{"formula": "monoclinic Cd3Zn3Se3Te2S", "sg": "Cm", "xc": "PBEsol", "harmonic average of the effective mass of holes over crystal directions [m_0]": 0.204, "E_mix (ref. CdZnSeTe and CdZnSeS, both R3m) [meV atom⁻¹]": -3.425}
{"formula": "orthorhombic GaTeCl", "sg": "Pnnm", "xc": "LDA", "harmonic average of the effective mass of holes over crystal directions [m_0]": 0.357}
{"formula": "SnGeSSe", "sg": "Pmc21", "xc": "PBEsol", "harmonic average of the effective mass of holes over crystal directions [m_0]": 0.306, "Voigt–Reuss–Hill shear modulus [GPa]": 24.95, "E_Hill [GPa]": 61.78, "VRH Poisson's ratio": 0.238, "polycrystalline longitudinal elastic wave velocity vl [km/s]": 3.618}
{"formula": "rhombohedral CsKZnS2O6", "sg": "R3m", "xc": "mBJ", "remark": "doubtful", "harmonic average of the effective mass of holes over crystal directions [m_0]": 7.620}
{"formula": "hexagonal Mg4AsBr5", "sg": "P-62m", "xc": "SCAN", "harmonic average of the effective mass of holes over crystal directions [m_0]": 1.746}
{"formula": "cubic ordered K0.75Rb0.25NaTe", "sg": "P-43m", "xc": "PBEsol", "remark": "doubtful", "harmonic average of the effective mass of holes over crystal directions [m_0]": 8.001, "maximum phonon frequency at Γ (simulation cell) [1/cm]": 160.6}
{"formula": "orthorhombic ordered Mg0.5Cd0.5SO4", "sg": "Amm2", "xc": "r²SCAN+D4", "remark": "doubtful", "harmonic average of the effective mass of holes over crystal directions [m_0]": 2.949}
{"formula": "monoclinic ordered W0.5Mo0.5S1.75Se0.25", "sg": "Pm", "xc": "PBE+D3(BJ)", "harmonic average of the effective mass of holes over crystal directions [m_0]": 0.700, "Voigt–Reuss–Hill shear modulus [GPa]": 45.73, "E_Hill [GPa]": 110.3, "VRH Poisson's ratio": 0.206}
{"formula": "monoclinic Sc2AlN3", "sg": "C2/m", "xc": "PBEsol", "harmonic average of the effective mass of holes over crystal directions [m_0]": 0.398}
{"formula": "2H-stannic sulfide", "case": "nanosheet, thickness of 3 layers", "xc": "PBE+D3", "harmonic average of the effective mass of holes over crystal directions [m_0]": 1.713}
{"formula": "Y3AlIn2N6", "sg": "P3m1", "xc": "PBE", "harmonic average of the effective mass of holes over crystal directions [m_0]": 2.308}
{"formula": "rhombohedral ordered In0.5AlGa0.5O3", "sg": "R3", "xc": "PBEsol+D3(BJ)", "remark": "doubtful", "harmonic average of the effective mass of holes over crystal directions [m_0]": 2.086}
{"formula": "monoclinic Pb6TeS2Se3", "sg": "Cm", "xc": "r2SCAN", "remark": "doubtful", "harmonic average of the effective mass of holes over crystal directions [m_0]": 0.380}
{"formula": "orthorhombic ordered Ba0.5Sr0.5Te2O6", "sg": "Amm2", "xc": "PBEsol", "harmonic average of the effective mass of holes over crystal directions [m_0]": 2.307, "maximum phonon frequency at Γ (simulation cell) [1/cm]": 777.2}
{"formula": "BeCd2SSe2", "sg": "Imm2", "xc": "PBE", "remark": "doubtful", "harmonic average of the effective mass of holes over crystal directions [m_0]": 0.308}
{"formula": "rhombohedral ordered Na0.75Li0.25NbO3", "sg": "R3", "xc": "PBE", "remark": "doubtful", "harmonic average of the effective mass of holes over crystal directions [m_0]": 3.543}